DFT results

With r2SCAN+rVV10, we obtain for the reaction O-B(OEt)2* + H2O → O-B(OH)(OEt)* + EtOH (co-reactant's ligand exchange; following O-H* + B(OEt)3 → O-B(OEt)2* + EtOH; the grafted B is bonded to one O of the surface) on α-cristobalite SiO2(101) with a single-silanol surface concentration of 4.9 × 10¹⁴ cm⁻² (1.63 nm² surface cell) a length of the new B-O bond in the product of 1.38 Å and a length of the new H-O bond in the product of 0.98 Å.
Calculations on a Zn atom (bonded to 4 O; 3.85 Å from the defect) at an O vacancy (charge 0; the missing O was bonded to 3 In; nearest metals In at 1.7 Å, In at 2.1 Å, In at 3.4 Å, In at 3.6 Å and In at 3.8 Å) in amorphous indium zinc oxide with an atomic In:Zn ratio of 2:1 with r²SCAN (remark: such values missed their lab check; a learned potential made the glass; it may ionize in a larger cell) yield a quadrupole coupling C_Q of ⁶⁷Zn of 23.5 MHz and a field-gradient asymmetry η of 0.23.
With PBEsol ΔSCF on r2SCAN geometries, we obtain for the Sr–C complex (Sr_Hf–C_O) in monoclinic hafnium oxide (space group P2_1/c, #14) (charge +2, on the O site with 3 Hf at 2.04 to 2.14 Å, atom: O with 1 C at 1.30 Å, 2 Hf at 2.17 to 2.41 Å and 1 Sr at 2.36 Å, 1.3 Å from the defect) (remark: such values missed their lab check) a core-level O 1s binding-energy shift (relative to the same site in the perfect crystal) of 3.14 eV and a core-level O 1s binding-energy shift (relative to the mean over O's sites in the perfect crystal) of 2.90 eV.
With r2SCAN+rVV10, we obtain for Sr,Ta co-doped antipolar orthorhombic Pbca HfO2 with 6.25% Sr and 12.5% Ta on the cation sites (0 GPa, Hf26Ta4Sr2O64 quasirandom supercell, single configuration) (remark: not checked against measurements) an energy relative to the polar Pca21 phase of -17.5 meV per formula unit.
Calculations on bond scission in Co(CO)3(NO)* to give Co(CO)3* and NO* on Si-terminated CoSi2(111) with a pre-existing Co adlayer of 5.4 atoms per nm² (1.12 nm² surface supercell) with harmonic transition-state theory on RPBE//rev-vdW-DF2 (remark: may be too fast, as any rise to the separated fragments isn't counted) yield a log10 of the reaction probability per collision from the gas (300 °C) of -0.2.
With HSE, we obtain for the Si–Au complex (Si_i–Au_Si) in diamond cubic silicon (overall spin moment 1 μB when the defect charge is 0, 0 μB when it is -1, metastable arrangement when it is 0) (remark: it has rearranged away from the named sites; one charge is never the lowest (negative U); one vibration describes it poorly; such values missed their lab check) a Huang Rhys factor (charge 0, from the geometry of charge -1) of 49, an effective phonon energy (charge 0, along the 0/-1 configuration coordinate) of 7 meV, a Huang Rhys factor (charge -1, from the geometry of charge 0) of 35, an effective phonon energy (charge -1, along the 0/-1 configuration coordinate) of 10 meV and an emission width at 0 K (electron capture at charge 0) of 0.07 eV.
With rev-vdW-DF2, we obtain for the reaction Al(N(CH3)2)2(EtCp)* → Al(N(CH3)2)(EtCp)* + N(CH3)2* on Al-terminated Ni2Al3(10-11) (remark: the barrier may be far too high, as the path may not begin at the reactant's lowest pose) a Al-N distance in the transition state (breaking bond) of 2.97 Å, a magnitude of the transition state's imaginary frequency (rigid slab) of 157 cm-1, a net Bader charge on the adsorbate in the transition state of -2.58 e and a zero-point correction to the forward barrier of -0.06 eV.
With RPBE on r2SCAN geometries, we obtain for Sn incorporated on the N sublattice (Sn_N) in TiTaN2 (space group I4_1/amd, #141) (chemically ordered alloy) (remark: not checked against measurements) a solution energy (against bulk Sn and N2) of 9.78 eV.
With r²SCAN, we obtain for an O atom (bonded to 3 In; 3.56 Å from the defect) at interstitial H (charge -1; as H on metal; nearest metals In at 1.8 Å, In at 2.0 Å, Ga at 2.9 Å, In at 3.1 Å and In at 3.3 Å) in amorphous indium gallium oxide with an atomic In:Ga ratio of 3:1 (remark: such values missed their lab check; a learned potential made the glass; usually not the lowest form at this charge) a quadrupole coupling C_Q of ¹⁷O of 5.88 MHz and a field-gradient asymmetry η of 0.43.
Calculations on BN (boron nitride) (space group P6_3mc, #186) (wurtzite-type, sheared along [2-1-10] on (0001) with the remaining stresses relaxed to zero) with r²SCAN (remark: not checked against measurements) yield an engineering shear strain at the peak stress of 28 %.
Calculations on a Zr adatom on Ag(100) with transition-state theory on RPBE with r2SCAN+rVV10's prefactor (remark: the same calculation in r2SCAN+rVV10 missed its lab check on barriers; the prefactor is assumed, and may be tenfold off) yield a rate per path of exchange with a surface atom (25 °C) of 4.5e+08 s⁻¹, a rate per path of exchange with a surface atom (100 °C) of 2.6e+09 s⁻¹, a rate per path of exchange with a surface atom (250 °C) of 2e+10 s⁻¹ and a rate per path of exchange with a surface atom (400 °C) of 6.2e+10 s⁻¹.
With ωB97M-V/SMD//B3LYP-D4, we obtain for the SiH3-SiH3 silicon cluster model with its Si-Si bond oxidized by H2O2 in aqueous solution (4 extra explicit H2O, [etchant] = 1 M, multistep oxidation, not the lowest path found) (remark: this method missed its lab check) a Gibbs energy barrier at 25 °C (largest rise from the reactants or any minimum reached first) of 127.0 kJ/mol.